Simulation summary

formula; space group; functional; result
PbCdSnS3; P3m1; r²SCAN; directionally averaged hole effective mass (harmonic mean) 0.455 m₀
Ti6C3N2; C2/m; PET-OMat-S (machine-learned potential); lowest zone-centre optic mode frequency (negative when imaginary) 246.6 1/cm